Simulation summary

| crystal | theory | remark | segregation energy from its most stable site in bulk Cu (negative if bound) [eV] |
|---|---|---|---|
| Ni transport along the Σ9 (221) symmetric [1-10]-tilt grain boundary in face-centered cubic Cu | DFT (PBEsol) | the same calculation in r2SCAN missed its lab check | 0.00 |